* Na2ZnF4 (Pbam): PET-MAD corrected by r2SCAN magnitude of ΔV_fus/V 11.8 %, latent heat of melting per unit mass 363 kJ/kg